r2SCAN+rVV10 gives KRuH₂Br₈ [C2/m, #12] a formation enthalpy of -0.55 eV/atom.

r2SCAN predicts that NbCoRuAl [F4̄3m, #216] has a formation enthalpy of -0.54 eV/atom.

r2SCAN gives RhCuZn2 [Fm-3m] a formation enthalpy of -0.31 eV/atom.

r2SCAN predicts that Nb₈V [I4/mmm, #139] has a formation enthalpy of 0.01 eV/atom.

r2SCAN gives In₄GaSn [P4/mmm, #123] a formation enthalpy of 0.09 eV/atom.

r2SCAN predicts that Ti₄V₂Ga₃C₃ [C2/c, #15] has a formation enthalpy of -0.78 eV/atom.

r2SCAN gives Na₂CaRuO₄ [Imma, #74] a formation enthalpy of -1.93 eV/atom.

r2SCAN+U predicts that cubic FeF₃ [Pm3̄m, #221] has a formation enthalpy of -2.63 eV/atom. In experiments on FeF3 (R-3c), the formation enthalpy is -1042.3 kJ/mol (298 K).

r2SCAN+rVV10 predicts that C₁₂H₉CdCl₂N₃ [P1̄, #2] has a formation enthalpy of -0.18 eV/atom.

r2SCAN gives Sr₈CrRh₃O₁₆ [I4̄2m, #121] a formation enthalpy of -2.37 eV/atom.

r2SCAN gives Y5ON4 [Immm] a formation enthalpy of -2.25 eV/atom.

r2SCAN gives MgIr₃Si₇ [R3̄c, #167] a formation enthalpy of -0.53 eV/atom.